Calculated properties

When the orthorhombic CsPSSe₂ (1 1 0) surface (space group Immm, #71) (5.7 Å thin film) is calculated with DFT-HSE06, the EA is 2.87 eV.
We ran DFT-PBEsol on a 2D sheet of CaMgP₂Se₆ and found that its EA is 4.13 eV.
We ran DFT-HSE06 on the tetragonal Hg₃STe₂ (1 0 0) surface (space group I-4m2, #119) (8.9 Å thin film) and found that its EA is 4.36 eV.
When the (001) surface of Cs2AgCl (space group Cmcm) (14.6 Å film) is calculated with DFT-r2SCAN, the EA is 1.72 eV.